DFT results

Calculations on the (0001) surface of KTa(BO3)2 (R-3) with DFT (r2SCAN) yield an ionization energy of 4.94 eV.